First-principles data

[DFT-r2SCAN] h-boron nitride, nearest-neighbor Si_B–Mg_B pair, at the measured lattice, charge 0, atom: Mg with 4 N at 1.89 to 2.30 Å, part of the defect: Mg Bader charge q (ground state) = 1.62 e